Compound & System & Functional & Remark & TS Rh···C distance (bond cleavage) [angstrom] & Imaginary frequency of the transition state (magnitude, rigid slab) [cm⁻¹] & net Bader charge of the adsorbate at the transition state [e] & ΔZPE‡ (forward) [eV] \\
\hline
reaction Rh(acac)(cod)* → Rh(acac)* + cod* on Rh(211) precovered with 1.1 acac per nm² & 1.78 nm² cell, acac: acetylacetonate, cod: 1,5-cyclooctadiene & rev-vdW-DF2 & the barrier may be far too high, as the path may not begin at the reactant's lowest pose; close to its periodic image, so may depend on the cell's size; DFT didn't follow the whole path & 3.54 & 51 & -0.46 & -0.03 \\